- ScPdGe (P$\bar{6}$2m), (10$\bar{1}$0) face, Pd-terminated, with Ge beneath: r2SCAN meta-GGA work function 4.3 eV
- manganese tetraboride (Pnnm), (101) face, B-terminated, with B and Mn beneath: r2SCAN meta-GGA work function 5.0 eV